DFT results

According to HSE, Ni on Si's site near the interface of pseudomorphic Si0.75Ge0.25 on Si(001) (1.9 Å into the Si from interface 1, at a site bonded to 4 Si) (remark: one site in one model) has an Et − Ev (0/-1), Si₀.₇₅Ge₀.₂₅ of 0.39 eV, a depth of the (0/-1) level below the Si₀.₇₅Ge₀.₂₅ conduction band minimum of 0.52 eV, an ε(0/-1) − E_VBM, Si of 0.65 eV, an energy from the 0/-1 defect level up to the conduction band minimum of silicon of 0.48 eV, an Et − Ev (-1/-2), Si₀.₇₅Ge₀.₂₅ of 0.76 eV and a depth of the (-1/-2) level below the Si₀.₇₅Ge₀.₂₅ conduction band minimum of 0.15 eV.